Calculated properties

At the PBEsol level, the polar Pca2₁ phase of Hf0.5Zr0.5O2 with 18.8 cat.% Ho and compensating vacancies on 4.69% of O sites (cell and ions relaxed to zero stress, single Hf13Zr13Ho6O61 SQS cell) (remark: not checked against measurements; the polar phase is strongly distorted; a more distorted form of the stress-free polar phase is lower) shows an a lattice parameter of 5.225 Å, a cell length b of 5.118 Å and a c lattice parameter of 5.125 Å. According to PBE0-D3(BJ)/SMD//B3LYP-D4, the aqueous oxidation of the Si-Sb bond of SiF3-SbH2 (a cluster model of antimony-doped silicon) by H2O2 (stepwise oxidative pathway, 1 M etchant, 3 added explicit waters) (remark: this method missed its lab check; the change with temperature is unreliable) has a log10 of the Eyring rate constant per bond (s⁻¹) at 80 °C and 1 M etchant of 4.9. According to r²SCAN, dissolved Mo in NbSi2 [P6222] (rich limits set by the pure elements or spontaneous vacancies, ignoring other compounds) (remark: this method missed its lab check; this route is in doubt) has an equilibrium activation energy for diffusion by the Nb vacancy mechanism, relative to its most stable site (Nb-rich limit) of 8.95 eV and a Si-rich equilibrium activation enthalpy of diffusion via V_Nb, with its most stable site as the zero of energy of 7.35 eV. According to r2SCAN+rVV10, the reaction Zn-O + HBr → Zn-Br + H-O of one molecule with one Zn-O bond in vitreous InGaZnO4 (for cleavage of one typical 2.01 Å bond between the Zn under attack (bound to 4 O) and the departing O (bound to 2 Zn and 2 In, at 107°, 118° and 127° to that bond)) (remark: a learned potential made the glass; the molecule falls apart with no barrier) has a calculated Eg(Γ) of the product cell of 1.40 eV. At the rev-vdW-DF2 level, Ni(CH3C(O)CHC(CH2)O)(acac) adsorbed on Ni/Si-terminated NiSi(010) (axes b < a < c) (acac: acetylacetonate) shows a shortest Ni–Si bond length between adsorbate and surface of 2.21 Å, a shortest nickel-nickel bond from adsorbate to surface of 2.56 Å, a shortest C–Si bond length between adsorbate and surface of 1.98 Å, a shortest O–Si bond length between adsorbate and surface of 1.75 Å, a shortest O–Ni bond length between adsorbate and surface of 2.13 Å and a longest C-C bond length in the adsorbate of 1.51 Å. According to r2SCAN+rVV10//rev-vdW-DF2, the step HCHO* → CH2* + O* on TMM-precovered Ru(0001) (2.9 TMM/nm²) (1.02 nm² cell, tmm: trimethylenemethane) (remark: the same calculation in rev-vdW-DF2 missed its lab check on clean surfaces' barriers; any barrier to entering the layer is left out) has a transition-state energy referenced to the vapor-phase reactant of -0.15 eV. According to r2SCAN on HSE06 geometries, the (S_{N} + V_{Ga}) complex in wurtzite GaN (charge +1, spin 3/2, about C3v symmetry, nucleus: Ga with 4 N at 1.94 to 1.95 Å, 3.49 Å from the atom with the most spin, mean of 3 alike) (remark: the ground state is unsure; the isotropic part lacks core polarization; in a test radical the isotropic part was over 25% off the all-electron value) has a ⁶⁹Ga isotropic hyperfine coupling of -3.00 MHz and a Ga-69 dipolar hyperfine constant A_dip (A∥ = A_iso + 2A_dip) of 0.21 MHz. At the r2SCAN+rVV10//rev-vdW-DF2 level, the elementary step CHCCHCCHC* + * → CHCCHCCH* + C* on Rh(100) (remark: not checked against measurements) shows a ΔE_rxn (species adsorbed separately) of -0.37 eV. At the HISS level, H_i in a-Ga-Zn-O (Ga:Zn = 1:1) (162-atom supercell, sample 1, EF at the CBM, referenced to ½H2) (remark: a learned potential made the glass; not checked against measurements; includes a lasting rearrangement of the glass) shows a formation energy at the energetically preferred site for a hydroxyl beside a pair of trapped electrons, net charge -1 of -0.35 eV. At the r2SCAN+rVV10 level, interstitial H near the interface of h-BN on monolayer WSe2 (3.3 Å into the h-BN from interface 2, bonded to 1 N at charge +1, bonded to 2 B at charge -1) (remark: one site in one model; one charge is only metastable; includes a wider rearrangement of the stack; not converged with the cell's size; the same calculation in HSE06 missed its lab check) shows a (+1/0) charge transition level above the VBM of monolayer WSe2 of 1.87 eV. According to RPBE on rescaled r2SCAN geometries, a free-standing 1.07 nm thick (10-11) film of VSi2 [P6_222] (23 atomic planes, both surfaces truncated at the Si plane 0.60 Å above the next Si plane) (remark: this method missed its lab check on elements' work functions) has a work function of 4.93 eV. According to r2SCAN+rVV10, O adsorbed on clean Nb(110), coverage 19.6 nm⁻² (A = 0.92 nm² per surface cell) (remark: a rebuilt layer, which a real surface needn't reach; from a provisional projection) has an ICOHP_avg(O–Nb) for introduced O bound to 5 Nb (the highest of them more than 0.6 Å above that O) of -3.05 eV and a bond order (ICOBI) averaged over the bonds from added O to its Nb neighbours (5 bonded, one or more over 0.6 Å higher than the O) of 0.36. According to HSE06-D3(BJ)//r2SCAN+rVV10, the reaction O-H* + O-SiF3* → (O)2SiF2* + HF (later ligand exchange; following O-H* + SiF4 → O-SiF3* + HF; the grafted Si is bonded to one O of the surface) on amorphous SiO2 with 4.1 OH groups per square nanometer (lateral cell area of 1.45 nm²) (remark: r2SCAN+rVV10 missed its lab check on barriers; a higher saddle may lie on the way; one patch of a glass that a learned potential made) has an activation energy barrier (Ea) of 0.97 eV and an Eb,rev referenced to the adsorbed products of 0.57 eV. At the r²SCAN level, the coherent twin boundary on (111) in GaSb [F-43m] (rotational twin, periodic images 36 Å apart) (remark: not checked against measurements; a shift away from the gap comes only from the repetition) shows a calculated decrease in band gap of 0.003 eV, a ΔE_VBM (E_VBM minus that of the perfect crystal) of 0.013 eV and a conduction band minimum relative to that of the pristine bulk of 0.011 eV. According to DD-PBE0 on HSE06 geometries, F on C's site next to Sc on Si's site in 4H-SiC [P63mc] (4H polytype, charge -1, spin 1/2, on the hexagonal site of Si and the quasi-cubic site of C, about Cs symmetry, nucleus: Si with 4 C at 1.84 to 1.89 Å, 5.16 Å from the atom with the most spin, mean of 2 alike) (remark: the isotropic part lacks core polarization) has an isotropic HFCC of ²⁹Si of -8.72 MHz and an axial spin-dipolar term b of the ²⁹Si A-tensor (A∥ = a_iso + 2b) of -0.96 MHz. At the HISS level, an O vacancy near the interface of amorphous ZrO2 on amorphous SiO2 (2.7 Å into the amorphous SiO2 from interface 2, at a site bonded to 2 Si) (remark: one site in one model; a metastable level in HSE06; not converged with the cell's size; the same calculation in HSE06 missed its lab check) shows a +2/+1 CTL referenced to the VBM of amorphous ZrO2 of 4.10 eV and a +1/0 CTL referenced to the VBM of amorphous ZrO2 of 3.04 eV. At the PBEsol on r2SCAN+rVV10 geometries level, the Pt(111)/wz-Al0.67Sc0.33N(0001)/Pt(111) heterostructure under short-circuit conditions (8 cation planes thick, ordered alloy with zigzag chains of the rarer cation, fcc Pt strained to fit the film, abrupt single-domain model, polarized from bottom to top, with one added H atom in the top electrode, one per 55 Å², neutral cell) (remark: not checked against measurements) shows a formation energy of the inserted hydrogen atom relative to H2 at 0 K, uncorrected of -0.02 eV. At the rev-vdW-DF2 level, the band of the antisymmetric C-H stretch of CH3 bonded to Si (6 modes per cell) at the reacting site after the step SiMe3(NMe2) → SiMe3* + NMe2* on Au(111) with no preadsorbed species (A_cell = 1.2 nm²) (remark: the real surface's full reconstruction is left out; the product may have lower forms) shows an average length of the bonds undergoing the stretching vibration of 1.103 Å. According to r²SCAN, an O atom (bonded to 3 Ga; 2.96 Å from the defect) at an O vacancy holding two H (charge +2; as one H on metal and a hydroxyl; the missing O was bonded to 3 Ga; nearest metals Ga at 1.8 Å, Ga at 1.8 Å, Ga at 2.3 Å, Ga at 2.9 Å and Ga at 3.3 Å) in amorphous-phase Ga2O3 (remark: such values missed their lab check; a learned potential made the glass) has a nuclear quadrupole coupling constant C_Q of ¹⁷O of 6.46 MHz and an EFG asymmetry parameter η of 0.44. According to LDA, P21/c ZrO2 with 6.25% of the cations replaced by Y and 6.25% by Nb (on a (001) polar-phase template at +2% epitaxial strain, in its own energetically favored orientation, one Zr28Y2Nb2O64 quasirandom configuration) (remark: not checked against measurements) has an energy relative to the polar o-phase (Pca2_1) film of -64.4 meV per formula unit. At the LAK on r2SCAN geometries level, cubic BN (F-43m) containing 5.3×10²¹ cm⁻³ substitutional C on N sites (6.25% site fraction) (periodic dopants in charge state q = 0, undoped lattice parameters from r2SCAN, w/o SOC) (remark: not checked against measurements) shows a mean position of the C p level within the valence band, referenced to Ev of -1.39 eV, a bottom of the C p level in the valence band (above the valence band edge) of -1.61 eV, a C p level top in the VB, measured from the VBM of -1.19 eV, a filling fraction of the C p level lying in the VB of 100 % and a share on C of the C p level in the valence band of 29 %. According to r2SCAN on HSE06 geometries, Y on Hf's site next to interstitial H in monoclinic HfO2 [P21/c] (charge -1, spin 1/2, about C1 symmetry, nucleus: O with 4 Hf at 2.12 to 2.29 Å, 2.13 Å from the atom with the most spin) (remark: this charge is never the stable one; in a test radical the isotropic part was over 25% off the all-electron value) has an a_iso(¹⁷O) of -8.07 MHz and an anisotropic ¹⁷O hyperfine coupling constant b (A∥ = a + 2b) of -6.82 MHz. At the HSE06 (partly with r2SCAN force constants) + T-matrix and Boltzmann transport level, Gd on In's site in zinc-blende InAs [F-43m] (neutral, 1e20 defects/cm³) (remark: the same calculation in r2SCAN missed its lab check) shows an average rate of phonon scattering by defects at 0.5 THz from bond-stiffness changes alone of 0.25 ns⁻¹, an average rate of phonon scattering by defects at 1 THz from bond-stiffness changes alone of 9.5 ns⁻¹, an average rate of phonon scattering by defects at 1.5 THz from bond-stiffness changes alone of 73 ns⁻¹ and an average rate of phonon scattering by defects at 2 THz from bond-stiffness changes alone of 26 ns⁻¹. According to r²SCAN, an In atom (bonded to 6 O; 4.00 Å from the defect) at interstitial H (charge +1; as a hydroxyl; nearest metals Ga at 2.3 Å, Ga at 2.5 Å, In at 2.8 Å, Ga at 2.8 Å and In at 3.3 Å) in In-Ga-O in the amorphous phase (In:Ga at. ratio 1:5) (remark: such values missed their lab check, which had only other elements; a learned potential made the glass; includes a lasting rearrangement of the glass) has a C_Q(¹¹⁵In) of 212 MHz and an EFG asymmetry parameter η of 0.82. At the HISS level, a near-interface Se vacancy with one extra Cl atom in the a-HfO2/1L WSe2 stack (within 1L WSe2, 1.6 Å away from interface no. 1) (remark: one site in one model; shallow levels aren't counted; its depth differs with its charge) shows an equilibrium charge state at EF = E_VBM of monolayer WSe2 of 1 e and a stable defect charge at EC − EF = 0 in 1L WSe2 of -2 e. According to r²SCAN, a Ga atom (bonded to 5 O; 3.72 Å from the defect) at interstitial H (charge -1; as a hydroxyl; nearest metals Ga at 2.4 Å, Ga at 2.6 Å, Zn at 2.6 Å, Ga at 2.7 Å and Zn at 2.9 Å) in amorphous Ga-Zn oxide (Ga:Zn = 5:1) (remark: not checked against measurements; a learned potential made the glass; metals trap two of the electrons; includes a lasting rearrangement of the glass; without the cell's charged background, about 0.2 eV higher per unit of positive charge; with the core hole its sign may differ) has an initial-state Ga 1s core-level shift (CLS) from the mean Ga binding energy in the defect-free film of 0.16 eV and an initial-state ΔBE(Ga 1s) vs. the same atom without the defect of 0.11 eV. At the r2SCAN on HSE06 geometries level, the (O_{P} + O_{P}) complex in zincblende InP [F-43m] (charge +1, spin 1/2, about Cs symmetry, nucleus: In with 1 O at 2.43 Å and 2 P at 2.62 Å, with the most spin) (remark: this charge is never the stable one; the isotropic part lacks core polarization; in a test radical the isotropic part was over 25% off the all-electron value) shows an A_iso(¹¹⁵In) of 4282 MHz and an anisotropic ¹¹⁵In hyperfine interaction constant b (A∥ = a + 2b) of 81.3 MHz. According to r²SCAN, an O atom (neighbours Ga at 1.91 Å (which has 3 O), Zn at 1.94 Å (4 O), Zn at 2.00 Å (4 O), Zn at 2.00 Å (3 O); 2.5 Å from the defect) at an O vacancy holding one H (charge +1; as H on metal; the missing O was bonded to 1 Ga and 3 Zn; nearest metals Ga at 1.7 Å, Zn at 2.2 Å, Zn at 2.3 Å, Zn at 2.6 Å and Zn at 3.4 Å) in Ga-Zn-O in the amorphous phase (Ga:Zn at. ratio 1:2) (remark: such values missed their lab check; a learned potential made the glass) has a nuclear quadrupole coupling constant C_Q of ¹⁷O of -2.47 MHz and an EFG asymmetry parameter η of 0.54. According to rev-vdW-DF2, cyclo[C(CH3)(SiH2)CHCHCHCH]* on Si-terminated HfSi(210) (b < c < a setting) (remark: this method missed its lab check) has a formation energy referenced to gas-phase CH4, SiH4 and H2 of 4.93 eV. At the rev-vdW-DF2 level, the band of the rock of CH3 bonded to Si (mixed with the antisymmetric Si-C stretch of CH3 bonded to Si; the 2nd highest in wavenumber of 3 such; 2 modes per cell) at the reacting site after the step S-H* + SiMe3(NMe2) → S-SiMe3* + HNMe2 on zinc-blende ZnS(110) with 1 ML of H2S (one per surface Zn), one-third dissociated into SH and H (A_cell = 1.2 nm²) (remark: not checked against measurements; the product may have lower forms) shows an IR intensity per cell with the field normal to the surface of 3.6 km/mol. According to HSE06 on r2SCAN geometries, an O atom (bonded to 2 Ga and 1 Zn; to 2 Ga without the defect; 3.54 Å from the defect) at interstitial H (charge -1; as a hydroxyl; nearest metals Ga at 2.3 Å, Ga at 2.5 Å, Ga at 2.5 Å, Ga at 2.9 Å and In at 3.3 Å) in amorphous phase of In-Ga-Zn-O with 1:4:1 cation stoichiometry (remark: such values missed their lab check; a learned potential made the glass; metals trap two of the electrons, and in HSE06 such forms are almost never as stable as charge +1; includes a lasting rearrangement of the glass) has a nuclear quadrupole coupling constant C_Q of ¹⁷O of 5.36 MHz. According to r²SCAN, polar orthorhombic (Pca21) Hf0.25Zr0.75O2 with Sc on 6.25% of the cation sites and compensating vacancies on 1.56% of the O sites (stress-free, one quasi-random Zr23Hf7Sc2O63 cell, uniform polarization reversal through the tetragonal structure) (remark: the same calculation in r2SCAN+rVV10 missed its lab check; real films switch at far lower fields) has an intrinsic coercive field from the maximum slope of the switching path, forward of 9.8 MV/cm and an intrinsic Ec from the steepest slope of the path (backward) of 9.0 MV/cm.